PBEsol+SOC run on CoTe (P4/nmm, tetragonal) finished: average DOS within approximately ±0.2 eV of the Fermi level = 1.067 states/eV per atom
PBEsol run on La2FeScSe6 (Fm-3m, cubic), at 1 GPa finished: average DOS within approximately ±0.2 eV of the Fermi level = 0.568 states/eV per atom, spin polarization near the Fermi level = -82.62 %, maximum spin magnetic moment on a single atom = 0.882 μ_B
PBEsol run on CoPdGe2Si2 (R-3m) finished: average DOS within approximately ±0.2 eV of the Fermi level = 0.253 states/eV per atom
LDA run on CoNi2Zn (P4/mmm) finished: average DOS within approximately ±0.2 eV of the Fermi level = 0.925 states/eV per atom, avg. Fermi velocity v_F = 2.907 10⁵ m/s, spin polarization near the Fermi level = -56.05 %, maximum spin magnetic moment on a single atom = 1.613 μ_B
TASK run on A15 Nb3Al, -1% uniaxial strain along [001] finished: average DOS within approximately ±0.2 eV of the Fermi level = 1.304 states/eV per atom
LAK run on SbGa4PAs4 (R3m) finished: average DOS within approximately ±0.2 eV of the Fermi level = 0.297 states/eV per atom
r²SCAN run on Ti3Mo5 (P4/mmm), -1.2% biaxial strain in the (110) plane finished: average DOS within approximately ±0.2 eV of the Fermi level = 1.034 states/eV per atom, strain energy per atom = 3.268 meV atom⁻¹, direction-averaged in-plane stress σ_ip (positive for tension) = -2.847 GPa
PBEsol run on Cu2CrGeSe4 (I-42m, tetragonal), +3% biaxial strain in the (001) plane, other dimensions held finished: average DOS within approximately ±0.2 eV of the Fermi level = 0.453 states/eV per atom, spin polarization near the Fermi level = 77.76 %, maximum spin magnetic moment on a single atom = 3.310 μ_B, strain energy per atom = 15.91 meV atom⁻¹, direction-averaged in-plane stress σ_ip (positive for tension) = 3.896 GPa
rev-vdW-DF2 run on Ta2Te3 (C2/m), +1% biaxial strain in the (001) plane finished: average DOS within approximately ±0.2 eV of the Fermi level = 0.445 states/eV per atom, strain energy per atom = 1.214 meV atom⁻¹, direction-averaged in-plane stress σ_ip (positive for tension) = 0.800 GPa
LDA run on TaTi3 (I4/mmm) finished: average DOS within approximately ±0.2 eV of the Fermi level = 1.651 states/eV per atom, avg. Fermi velocity v_F = 2.923 10⁵ m/s
PBEsol run on Li2CaAsP (I4mm, tetragonal), on the lattice of Li2BaAsP finished: average DOS within approximately ±0.2 eV of the Fermi level = 0.160 states/eV per atom
OFR2 run on Hf3Ru4Zn (R-3m, rhombohedral) finished: average DOS within approximately ±0.2 eV of the Fermi level = 0.507 states/eV per atom